DFT results

Formula, Space group, System, Functional, Remark, Result
hcp Ru (101̄1)[12̄10] symmetric tilt grain boundary containing Ag, -, one solute per 0.66 nm² of boundary area, PBEsol, only its sign in r2SCAN was checked against measurements, Rice-Wang change in the work of separation per solute atom (negative if embrittling) (solute left where the cleavage finds it) -1.38 eV
amorphous In-Ga oxide (In:Ga = 1:1), -, "O atom (bonded to 2 In and 2 Ga at 1.82 to 2.45 Å), defect-free, quenched sample 1", r²SCAN, such values missed their lab check; a learned potential made the glass, quadrupole coupling C_Q of ¹⁷O -2.84 MHz; field-gradient asymmetry η 0.61
orthorhombic copper disulfide, #58, "single-crystalline, (110) top surface, in-plane current with I ⟂ [001], specularity parameter p = 0 at all surfaces", r2SCAN + a Boltzmann size-effect model, not checked against measurements; its bulk resistivity comes from a calculation that missed its lab check, square-wire resistivity at 295 K (5 nm wide) 48.3 μΩ cm; square-wire resistivity at 295 K (10 nm wide) 34.8 μΩ cm; square-wire resistivity at 295 K (20 nm wide) 28.3 μΩ cm
gaseous RhCp(CO)(NMe3), -, name: carbonyl(cyclopentadienyl)(trimethylamine)rhodium, ωB97X-D3(BJ), -, Hirshfeld charge on the Rh atom 0.18 e; Hirshfeld charge on the cyclopentadienyl ligand -0.21 e; Hirshfeld charge on the carbonyl ligand -0.17 e; Hirshfeld charge on the trimethylamine ligand 0.20 e